First-principles data

[r2SCAN+rVV10] InSiS3 in P-31m, trigonal: G = 20 GPa, E-modulus = 51 GPa
[HSE06+D3] chalcopyrite GaSb0.5As0.5: theoretical E_gap = 1.3 eV; vs measured: GaSb0.5As0.5 (alloy, F-43m): band gap 0.81 eV
[r2SCAN] BaCu2Sb2 in P4/nmm, (112) surface: surface energy = 0.5 J m-2
[derived from HSE06, and from the study of doping limits (r2SCAN, against HSE06's band edges)] NdZnSbO in P4/nmm, tetragonal: energy span from the hole-doping limit to the electron-doping limit = 1.48 eV
[r2SCAN] Sc2ZrCo (011) surface in Cmcm, orthorhombic, no spin: vacuum work function = 3.3 eV
[r2SCAN] Rb16MgHg7F32 (010) surface in Pmmm, orthorhombic: surface energy = 0.2 J m-2
[r2SCAN] SrRh4As3 in P4/mmm, tetragonal: formation energy = -0.8 eV/atom
[HSEsol] LiCuIn2Te4 in I-4: formation energy = -0.6 eV/atom